First-principles data

Q: What does LAK + Boltzmann transport with a constant mean free path give for Y5Ge3C (space group P63/mcm) (crystal structure from r2SCAN) (remark: the same calculation in r2SCAN missed its lab check; so anisotropic that a polycrystal's value can lie far from the mean)?
A: The apparent Hall density at T = 295 K based on the magnitude of the average RH is 1.15 ×10²² cm⁻³ and the carrier Hall mobility normalised to a mean free path of 1 nm at 295 K is 1.73 cm²/(V s).

Task: estimate the r2SCAN + Boltzmann transport with a constant mean free path result for Y3Pt2Ga9 (space group Immm) (crystal structure from r²SCAN, cell edges a, b, c in order of increasing length) (remark: this method missed its lab check; so anisotropic that a polycrystal's value can lie far from the mean).
Answer: apparent Hall density at T = 295 K based on the magnitude of the average RH 4.10 ×10²² cm⁻³ and carrier Hall mobility normalised to a mean free path of 1 nm at 295 K 0.745 cm²/(V s)